First-principles data

oxygen on Pt_ML/Ru(0001) exposed to 300 L O2 at 600 K / kinetic Monte Carlo on PET-MAD (a learned potential) / oxygen coverage 0.28 ML